Simulation summary

When AgInSnTeSe3 in P1 is calculated with MACE-MPA-0+D3(BJ) (machine-learned potential), the formation energy from the elements is -0.33 eV atom⁻¹.

We ran SCAN on Pt2 Ru1 Sc3 in P4/mmm (remark: doubtful: it includes the strain energy of another functional's geometry) and found that its formation energy from the elements is -1.29 eV atom⁻¹.

We ran rVV10 on HfTiTe4 in P2/m and found that its formation energy from the elements is -0.69 eV atom⁻¹.

When Cd1 Ge2 Si2 Sr2 Zn3 in C2 is calculated with DFT-PBEsol, the formation energy from the elements is -0.34 eV atom⁻¹.

We ran r2SCAN+SOC on Pb3 S2 Se2 Zn1 in R3m and found that its formation energy from the elements is -0.54 eV atom⁻¹.

We ran optB88-vdW on silver arsenide in Pmmn (remark: doubtful: it includes the strain energy of another functional's geometry) and found that its formation energy from the elements is 0.11 eV atom⁻¹.

When Ba1 Ca4 Sn4 Sr3 in Pm is calculated with DFT-r2SCAN, the formation energy from the elements is -0.81 eV atom⁻¹.

We ran WC on silver tetraiodomercurate(II) in P$\bar{4}$2m and found that its formation energy from the elements is -0.41 eV atom⁻¹.

When Au1 Ga1 S1 Te1 in I2$_1$2$_1$2$_1$ is calculated with PET-OMAD-S (machine-learned potential), the formation energy from the elements is -0.22 eV atom⁻¹.

When ordered CdSe$_{0.5}$Te$_{0.5}$ in Pmc2$_1$ is calculated with DFT-r2SCAN, the formation energy from the elements is -0.65 eV atom⁻¹.

When As6 Ge3 Hg1 Zn2 in C2 is calculated with DFT-PBEsol, the formation energy from the elements is -0.03 eV atom⁻¹.

We ran PET-MAD-S 1.6 (machine-learned potential) on BaCdGaGe2 in I-4m2 (remark: doubtful: it relaxed to a cell whose proportions differ from the given one's by over 8%) and found that its formation energy from the elements is -0.39 eV atom⁻¹.

We ran DFT-r2SCAN on Ca1 F6 Lu1 Na1 in P3 and found that its formation energy from the elements is -4.06 eV atom⁻¹.

We ran DFT-r2SCAN on Al2In2SnO8 in C2/m and found that its formation energy from the elements is -2.38 eV atom⁻¹.

When Al3 Ge2 Mg3 Pt1 in P$\bar{6}$2m is calculated with DFT-HSE06, the formation energy from the elements is -0.52 eV atom⁻¹.

We ran r2SCAN+rVV10 on Mg2 S1 Te4 Zn3 in R3m and found that its formation energy from the elements is -0.74 eV atom⁻¹.